Computed values

We ran r2SCAN-D4/SMD//B3LYP-D4 on the cleavage of the Si–O bond by aqueous F⁻ in the Si(OSiH3)(OH)2-OSiH3 cluster model of SiO2 (2 additional explicit water molecules, 1 M etchant, associative mechanism) (remark: this method missed its lab check) and found that its Δ‡G at 25 °C (greatest increase from the reactants or any preceding local minimum) is 44.2 kJ/mol and its log₁₀(k_TST/s⁻¹) per bond (25 °C, [etchant] = 1 M) is 5.1.
When HF2⁻ attack on a Si(OH)2F-OSiH3 cluster representing SiO2 with Si–O bond rupture in aqueous medium (associative path, 1 extra explicit water, 1 M etchant) is calculated with ωB97M-V/C-PCM//B3LYP-D4 (remark: this method missed its lab check; with so few waters the barrier may be far off), the Δ‡G at 25 °C (greatest increase from the reactants or any preceding local minimum) is 35.0 kJ/mol and the log₁₀(k_TST/s⁻¹) per bond (25 °C, [etchant] = 1 M) is 6.7.
When the etch reaction of GeH(GeH3)2-GeH3 with NH4⁺/HF2⁻ (germanium cluster model, Ge-Ge bond breaking, aqueous) (3 extra explicit H2O, [preassociated etchant] = 1 M, direct route, no adduct) is calculated with ωB97M-V/C-PCM//B3LYP-D4 (remark: this method missed its lab check; rough, as its top isn't a saddle; ωB97M-V's barriers for Ge and SiGe are far above those from measured etch rates), the Δ‡G at 25 °C (greatest increase from the reactants or any preceding local minimum) is 169.3 kJ/mol and the log10 k (Eyring, per bond, k in s⁻¹, 25 °C, 1 M preassociated etchant) is -16.9.
We ran PBE0-D3(BJ)/SMD//B3LYP-D4 on the aqueous cleavage of the In-N bond of InF2(H2O)-NHIn(OH)2(H2O) (a cluster model of InN) by acid hydrolysis with H3O⁺ (3 further explicit waters, etchant at 1 mol/L, hydrolysis) (remark: this method missed its lab check; the metal has fewer neighbors than in many solids, so may react far more easily than its film; the metal may hold too few waters; ωB97M-V's barriers on metals are below measured ones; forms with a further bridge, which can be much lower, were left out) and found that its Δ‡G at 25 °C (greatest increase from the reactants or any preceding local minimum) is 78.6 kJ/mol and its log₁₀(k_TST/s⁻¹) per bond (25 °C, [etchant] = 1 M) is -1.0.
When the cleavage of the Al–N bond by HCl in water for the Al(OH)2(H2O)-NH2 cluster model of AlN (pathway with the new ligand coordinating to the metal first, 3 additional explicit waters, preformed etchant complex at 1 mol/L) is calculated with ωB97M-V/SMD//B3LYP-D4 (remark: this method missed its lab check; the metal has fewer neighbors than in many solids, so may react far more easily than its film; the metal may hold too few waters; ωB97M-V's barriers on metals are below measured ones), the Δ‡G at 25 °C (greatest increase from the reactants or any preceding local minimum) is 43.5 kJ/mol and the log10 k (Eyring, per bond, k in s⁻¹, 25 °C, 1 M preassociated etchant) is 5.2.
When the cleavage of the Sn–O bond by H3PO4 in water for the Sn(OH)3-OSn(OH)3 cluster model of SnO2 (1 further explicit water, etchant at 1 mol/L, an alternative to the lowest path found, a path on which the metal first binds the new group) is calculated with LC-ωPBE-D3(BJ)/SMD//B3LYP-D4 (remark: this method missed its lab check; the metal has fewer neighbors than in many solids, so may react far more easily than its film; the metal may hold too few waters; ωB97M-V's barriers on metals are below measured ones; forms with a further bridge, which can be much lower, were left out), the Δ‡G at 25 °C (greatest increase from the reactants or any preceding local minimum) is 44.8 kJ/mol.
We ran PBE0-D3(BJ)/SMD//B3LYP-D4 on the cleavage of the Sc–O bond by HCl in water for the Sc(OH)2(H2O)-OSc(OH)2(H2O) cluster model of Sc2O3 (pathway with the new ligand coordinating to the metal first, 3 additional explicit waters, preformed etchant complex at 1 mol/L) (remark: this method missed its lab check; the metal has fewer neighbors than in many solids, so may react far more easily than its film; the metal may hold too few waters; ωB97M-V's barriers on metals are below measured ones; forms with a further bridge, which can be much lower, were left out) and found that its Δ‡G at 25 °C (greatest increase from the reactants or any preceding local minimum) is 37.8 kJ/mol and its log10 k (Eyring, per bond, k in s⁻¹, 25 °C, 1 M preassociated etchant) is 6.2.
When the aqueous cleavage of the Ti-N bond of Ti(NH2)3-NHTi(NH2)3 (a cluster model of a nitrogen-rich nitride of Ti) by HCl (3 further explicit waters, etchant at 1 mol/L, its parts already together, direct path with no adduct) is calculated with r2SCAN-D4/SMD//B3LYP-D4 (remark: this method missed its lab check; the metal has fewer neighbors than in many solids, so may react far more easily than its film; the metal may hold too few waters; ωB97M-V's barriers on metals are below measured ones; forms with a further bridge, which can be much lower, were left out), the Δ‡G at 25 °C (greatest increase from the reactants or any preceding local minimum) is 64.7 kJ/mol and the log10 k (Eyring, per bond, k in s⁻¹, 25 °C, 1 M preassociated etchant) is 1.5.
When the aqueous cleavage of the Ge-O bond of GeF3-OSi(OH)3 (a cluster model of a silicate of Ge) by HF (3 further explicit waters, etchant at 1 mol/L, an alternative to the lowest path found, associative path) is calculated with LC-ωPBE-D3(BJ)/SMD//B3LYP-D4 (remark: this method missed its lab check; rough, as a constrained structure stands in for a saddle), the Δ‡G at 25 °C (greatest increase from the reactants or any preceding local minimum) is 51.5 kJ/mol.
We ran LC-ωPBE-D3(BJ)/SMD//B3LYP-D4 on H3PO4-mediated Si–N bond hydrolysis in Si(NH2)3–NHSi(CH3)3 (SiCN cluster model) in water (associative alternative to the lowest reaction path identified, at 1 M etchant with 3 more explicit waters) (remark: this method missed its lab check; rough, as a constrained structure stands in for a saddle; ωB97M-V's Si-N barriers are far below those from measured etch rates) and found that its Δ‡G at 25 °C (greatest increase from the reactants or any preceding local minimum) is 51.2 kJ/mol.
When HF2⁻ attack on a TaO(OH)2-OTaO(OH)2 cluster representing Ta2O5 with Ta–O bond rupture in aqueous medium (3 additional explicit water molecules, 1 M etchant, pathway in which the metal first binds the incoming group) is calculated with ωB97M-V/C-PCM//B3LYP-D4 (remark: this method missed its lab check; the metal has fewer neighbors than in many solids, so may react far more easily than its film; the metal may hold too few waters; ωB97M-V's barriers on metals are below measured ones; forms with a further bridge, which can be much lower, were left out), the Δ‡G at 25 °C (greatest increase from the reactants or any preceding local minimum) is 81.1 kJ/mol and the log₁₀(k_TST/s⁻¹) per bond (25 °C, [etchant] = 1 M) is -1.4.
When the Si-O bond-breaking step in wet etching of SiO2 (modeled by the SiF3-OSiH3 cluster) by liquid water (no further explicit solvent waters, etchant at 1 M, associative pathway) is calculated with r2SCAN-D4/SMD//B3LYP-D4 (remark: this method missed its lab check), the Δ‡G at 25 °C (greatest increase from the reactants or any preceding local minimum) is 103.1 kJ/mol and the per-bond log10 TST rate (rate in s⁻¹) in water alone at T = 25 °C is -5.3.
We ran DLPNO-CCSD(T)/CBS//B3LYP-D4 plus ωB97M-V/SMD solvation on the reaction SiF3-SiH2F + HF2⁻ (Si-Si cleavage, aqueous, Si cluster model) (3 additional explicit water molecules, 1 M etchant, associative mechanism) (remark: this method missed its lab check) and found that its Δ‡G at 25 °C (greatest increase from the reactants or any preceding local minimum) is 65.5 kJ/mol and its log₁₀(k_TST/s⁻¹) per bond (25 °C, [etchant] = 1 M) is 1.3.
We ran LC-ωPBE-D3(BJ)/SMD//B3LYP-D4 on acidic In–As hydrolysis (cluster: In(OH)2(H2O)-AsH2, model for: InAs, etchant: aq. H3O⁺) (reactants plus 2 explicit H2O, etchant conc. 1 M, hydrolysis route) (remark: this method missed its lab check; the metal has fewer neighbors than in many solids, so may react far more easily than its film; the metal may hold too few waters; ωB97M-V's barriers on metals are below measured ones) and found that its Δ‡G at 25 °C (greatest increase from the reactants or any preceding local minimum) is 81.9 kJ/mol and its log₁₀(k_TST/s⁻¹) per bond (25 °C, [etchant] = 1 M) is -1.6.
When acidic Cd–S hydrolysis (cluster: Cd(OH)(H2O)2-SH, model for: CdS, etchant: aq. H3O⁺) (reactants plus 3 explicit H2O, etchant conc. 1 M, hydrolysis route) is calculated with ωB97M-V/C-PCM//B3LYP-D4 (remark: this method missed its lab check; the metal has fewer neighbors than in many solids, so may react far more easily than its film; the metal may hold too few waters; ωB97M-V's barriers on metals are below measured ones), the Δ‡G at 25 °C (greatest increase from the reactants or any preceding local minimum) is 52.5 kJ/mol and the log₁₀(k_TST/s⁻¹) per bond (25 °C, [etchant] = 1 M) is 3.6.
We ran r2SCAN-D4/SMD//B3LYP-D4 on aqueous Si-Si bond oxidation by H2O2 with added NH3 in the SiF3-SiH3 cluster used to model silicon (3 extra explicit H2O, preassociated etchant at 1 mol/L, multistep oxidation) (remark: this method missed its lab check; a deeper minimum may come first, from which it would be higher) and found that its Δ‡G at 25 °C (greatest increase from the reactants or any preceding local minimum) is 29.5 kJ/mol and its log10 k (Eyring, per bond, k in s⁻¹, 25 °C, 1 M preassociated etchant) is 7.6.
When HF-induced Si-Cl cleavage in Si(SiH3)3-Cl (halogen-etched Si cluster model, aqueous) (2 additional explicit water molecules, 1 M etchant, associative mechanism) is calculated with PBE0-D3(BJ)/SMD//B3LYP-D4 (remark: this method missed its lab check), the Δ‡G at 25 °C (greatest increase from the reactants or any preceding local minimum) is 68.7 kJ/mol and the log₁₀(k_TST/s⁻¹) per bond (25 °C, [etchant] = 1 M) is 0.8.
When OH⁻ attack on a GeH2F-SiH3 cluster representing SiGe with Ge–Si bond rupture in aqueous medium (3 additional explicit water molecules, 1 M etchant, associative mechanism) is calculated with r2SCAN-D4/SMD//B3LYP-D4 (remark: this method missed its lab check; ωB97M-V's barriers for Ge and SiGe are far above those from measured etch rates), the Δ‡G at 25 °C (greatest increase from the reactants or any preceding local minimum) is 93.7 kJ/mol and the log₁₀(k_TST/s⁻¹) per bond (25 °C, [etchant] = 1 M) is -3.6.
When the aqueous cleavage of the Ge-Si bond of Ge(OH)-Si at a corner of a ten-atom cage cut from silicon and capped with H, as on a (111) face, with Si elsewhere (a cluster model of SiGe) by OH⁻ (associative alternative to the lowest reaction path identified, at 1 M etchant with 3 more explicit waters) is calculated with PBE0-D3(BJ)/SMD//B3LYP-D4 (remark: this method missed its lab check; ωB97M-V's barriers for Ge and SiGe are far above those from measured etch rates), the Δ‡G at 25 °C (greatest increase from the reactants or any preceding local minimum) is 100.8 kJ/mol.
We ran ωB97M-V/SMD//B3LYP-D4 on the aqueous cleavage of the Si-N bond of SiF3-N(SiH3)2 (a cluster model of silicon nitride) by HF2⁻ (1 further explicit water, etchant at 1 mol/L, associative path) (remark: this method missed its lab check; with so few waters the barrier may be far off; ωB97M-V's Si-N barriers are far below those from measured etch rates) and found that its Δ‡G at 25 °C (greatest increase from the reactants or any preceding local minimum) is 45.9 kJ/mol and its log₁₀(k_TST/s⁻¹) per bond (25 °C, [etchant] = 1 M) is 4.7.
We ran r2SCAN-D4/SMD//B3LYP-D4 on the aqueous cleavage of the Si-O bond of Si(OSiH3)2(OH)-OH (a cluster model of SiO2) by HF2⁻ with NH4⁺ (3 further explicit waters, etchant at 1 mol/L, its parts already together, associative path) (remark: this method missed its lab check) and found that its Δ‡G at 25 °C (greatest increase from the reactants or any preceding local minimum) is 46.9 kJ/mol and its log10 k (Eyring, per bond, k in s⁻¹, 25 °C, 1 M preassociated etchant) is 4.6.
When the aqueous oxidation of the Si-B bond of SiH2(OH)-BH3⁻ (a cluster model of boron-doped silicon) by peracetic acid with HF (3 further explicit waters, etchant at 1 mol/L, its parts already together, one-step oxidation) is calculated with ωB97M-V/SMD//B3LYP-D4 (remark: this method missed its lab check; another of the molecules may react from a side branch more easily), the Δ‡G at 25 °C (greatest increase from the reactants or any preceding local minimum) is 99.3 kJ/mol and the log10 k (Eyring, per bond, k in s⁻¹, 25 °C, 1 M preassociated etchant) is -4.6.
When the Ge-Si bond-breaking step in wet etching of SiGe (modeled by the GeH2(SiH3)-SiH3 cluster) by liquid water (direct mechanism in pure water, no adduct, 6 extra explicit H2O) is calculated with PBE0-D3(BJ)/SMD//B3LYP-D4 (remark: this method missed its lab check; rough, as its top isn't a saddle; ωB97M-V's barriers for Ge and SiGe are far above those from measured etch rates), the Δ‡G at 25 °C (greatest increase from the reactants or any preceding local minimum) is 186.6 kJ/mol and the per-bond log10 TST rate (rate in s⁻¹) in water alone at T = 25 °C is -19.9.
When aqueous-phase Ge–O hydrolysis of Ge(OH)3-OSiH3, a cluster mimicking the oxide on SiGe, with H3O⁺ as the acid (6 additional explicit water molecules, 1 M etchant, associative mechanism) is calculated with ωB97M-V/C-PCM//B3LYP-D4 (remark: this method missed its lab check; probably too high, as the hydronium must stay beside the bond), the Δ‡G at 25 °C (greatest increase from the reactants or any preceding local minimum) is 49.3 kJ/mol and the log₁₀(k_TST/s⁻¹) per bond (25 °C, [etchant] = 1 M) is 4.2.
We ran ωB97M-V/SMD//B3LYP-D4 on the aqueous cleavage of the Ge-O bond of Ge(OH)3-OSiH3 (a cluster model of SiGe's oxide) by H3PO4 (6 further explicit waters, etchant at 1 mol/L, an alternative to the lowest path found, associative path) (remark: this method missed its lab check) and found that its Δ‡G at 25 °C (greatest increase from the reactants or any preceding local minimum) is 54.0 kJ/mol.
We ran DLPNO-CCSD(T)/CBS//B3LYP-D4 plus ωB97M-V/SMD solvation on the reaction SiF3-SiH2OH + OH⁻ (Si-Si cleavage, aqueous, Si cluster model) (3 additional explicit water molecules, 1 M etchant, associative mechanism) (remark: this method missed its lab check) and found that its Δ‡G at 25 °C (greatest increase from the reactants or any preceding local minimum) is 108.7 kJ/mol and its log₁₀(k_TST/s⁻¹) per bond (25 °C, [etchant] = 1 M) is -6.2.
When Ge–H bond cleavage in the germanium cluster model Ge(GeH3)3-H by NH2O⁻ in aqueous solution (3 more waters included explicitly, 1 mol dm⁻³ etchant, proceeds directly with no adduct) is calculated with LC-ωPBE-D3(BJ)/SMD//B3LYP-D4 (remark: this method missed its lab check; ωB97M-V's barriers for Ge and SiGe are far above those from measured etch rates), the Δ‡G at 25 °C (greatest increase from the reactants or any preceding local minimum) is 126.4 kJ/mol and the log₁₀(k_TST/s⁻¹) per bond (25 °C, [etchant] = 1 M) is -9.3.
We ran r2SCAN-D4/SMD//B3LYP-D4 on HF2⁻ attack on a Si(OH)F2-OSiH3 cluster representing SiO2 with Si–O bond rupture in aqueous medium (6 additional explicit water molecules, 1 M etchant, associative mechanism) (remark: this method missed its lab check) and found that its Δ‡G at 25 °C (greatest increase from the reactants or any preceding local minimum) is 24.5 kJ/mol and its log₁₀(k_TST/s⁻¹) per bond (25 °C, [etchant] = 1 M) is 8.5.
When Si–Si bond oxidation in SiH2(OH)-SiH3 (Si cluster model) by aqueous ClO⁻ (alternative path (not the lowest found) via multi-step oxidation, 3 extra explicit waters, 1 M etchant) is calculated with LC-ωPBE-D3(BJ)/SMD//B3LYP-D4 (remark: this method missed its lab check; only the oxidant's O transfer was searched, and its Cl transfer may be much faster), the Δ‡G at 25 °C (greatest increase from the reactants or any preceding local minimum) is 65.7 kJ/mol.
When the aqueous cleavage of the Ge-Ge bond of Ge(OH)-Ge at a corner of a ten-atom cage cut from germanium and capped with H, as on a (111) face (a cluster model of germanium) by HF (3 further explicit waters, etchant at 1 mol/L, an alternative to the lowest path found, direct path with no adduct) is calculated with ωB97M-V/SMD//B3LYP-D4 (remark: this method missed its lab check; rough, as a constrained structure stands in for a saddle; ωB97M-V's barriers for Ge and SiGe are far above those from measured etch rates), the Δ‡G at 25 °C (greatest increase from the reactants or any preceding local minimum) is 134.5 kJ/mol.
We ran LC-ωPBE-D3(BJ)/SMD//B3LYP-D4 on the cleavage of the Sc–N bond by HCl in water for the Sc(OH)F(H2O)-NHSc(OH)2(H2O) cluster model of ScN (pathway with the new ligand coordinating to the metal first, 3 additional explicit waters, preformed etchant complex at 1 mol/L) (remark: this method missed its lab check; the metal has fewer neighbors than in many solids, so may react far more easily than its film; the metal may hold too few waters; ωB97M-V's barriers on metals are below measured ones; forms with a further bridge, which can be much lower, were left out) and found that its Δ‡G at 25 °C (greatest increase from the reactants or any preceding local minimum) is 51.6 kJ/mol and its log10 k (Eyring, per bond, k in s⁻¹, 25 °C, 1 M preassociated etchant) is 3.8.
We ran LC-ωPBE-D3(BJ)/SMD//B3LYP-D4 on the aqueous-phase reaction of OH⁻ and N(CH3)4⁺ with the silicon cluster model SiH2F-SiH3 that breaks the Si–Si bond (extra explicit H2O: 3, etchant: 1 mol/L, preassociated, mechanism: associative) (remark: this method missed its lab check; rough, as its top isn't a saddle) and found that its Δ‡G at 25 °C (greatest increase from the reactants or any preceding local minimum) is 41.0 kJ/mol and its log10 k (Eyring, per bond, k in s⁻¹, 25 °C, 1 M preassociated etchant) is 5.6.